First-principles data

| compound | space group | case | method | surface energy [J/m²] |
|---|---|---|---|---|
| (001) tetragonal Ti8Al surface | No. 139 | 7.9 Å film | DFT-PBEsol | 1.93 |